DFT results

compound	symmetry	case	method	remark	density of states within about 0.4 eV of the Fermi level [states/eV per atom]
BaCa2Zn2Ga2	R-3m	neutral O in an interstitial position, 28-atom cell	EV93	doubtful: the average over energy may be far from the value at the Fermi level itself, and can even change the other way	0.510